DFT results

PET-OMat-S (machine-learned potential) predicts that Co2Fe2Si [No. 166] has a volume of 11.1 Å³ per atom.

r2SCAN+D3(BJ) gives V2MgO2F8 [No. 12] (biaxially strained by +2% in the (001) plane) a volume of 14.0 Å³ per atom.

MACE-MPA-0 (machine-learned potential) predicts that InIrCa2O6 [No. 12] has a volume of 12.8 Å³ per atom.

PET-MAD-S 1.6 (machine-learned potential) gives SnAg2SbSe4 [No. 10] (biaxially strained by -2.4% in the (001) plane) a volume of 23.1 Å³ per atom.

DFT (r2SCAN) predicts that Al3Rh2Ru [No. 123] has a volume of 13.2 Å³ per atom.

EAM (force field) gives Al3Cu10Ni [No. 156] (at p = 16 GPa) a volume of 11.1 Å³ per atom.

DFT (PBEsol) predicts that CoRb2CsO4 [No. 119] has a volume of 20.0 Å³ per atom.

DFT (PBEsol) predicts that V3Te2Se2 [C2/m] (spins ferromagnetic) has a volume of 19.1 Å³ per atom.

DFT (PBEsol) gives Ti4N3 [R-3m] a volume of 10.5 Å³ per atom.

hybrid DFT (HSE06) predicts that PtSnO4 [No. 65] has a volume of 11.4 Å³ per atom.

DFT (r2SCAN) predicts that NiPdGe2 [No. 11] (at p = 3 GPa) has a volume of 14.5 Å³ per atom.

DFT (PBE) gives Mn4Nb4As7 [No. 42] a volume of 15.1 Å³ per atom.

DFT (r2SCAN) gives GaSb2Se [No. 12] a volume of 32.7 Å³ per atom.

DFT (PBEsol) predicts that NiPtFe4 [No. 191] (biaxially strained by +2% in the (0001) plane) has a volume of 11.8 Å³ per atom.

DFT (PBEsol) predicts that Zn5Pd4Pt [No. 123] has a volume of 13.8 Å³ per atom.

MACE-MPA-0 (machine-learned potential) gives Cu4Cr [No. 87] a volume of 12.7 Å³ per atom.

PET-OMAD-S (machine-learned potential) predicts that ordered Sr0.25Ca0.75Cu [No. 156] (uniaxial [1-100] strain of +1%) has a volume of 26.9 Å³ per atom.

DFT (PBEsol) predicts that Nb5BaO8 [No. 83] (biaxially strained by -0.75% in the (001) plane) has a volume of 12.5 Å³ per atom.

r2SCAN+D3(BJ) gives MoWAs2Br2 [No. 156] (biaxially strained by -1% in the (0001) plane) a volume of 20.2 Å³ per atom.

DFT (LDA) predicts that PtTiHfS6 [No. 156] has a volume of 18.5 Å³ per atom.

MEAM (force field) predicts that Cu2Co [No. 164] (biaxially strained by +3% in the (0001) plane) has a volume of 12.0 Å³ per atom.

PET-OMat-S (machine-learned potential) predicts that Ni3IrTi4 [No. 166] (biaxially strained by -1.6% in the (0001) plane) has a volume of 13.8 Å³ per atom.

rVV10 gives ReNb3S6Se2 [No. 44] a volume of 20.1 Å³ per atom.

DFT (PBEsol) gives Cu3BrI2 [Imm2] a volume of 24.7 Å³ per atom.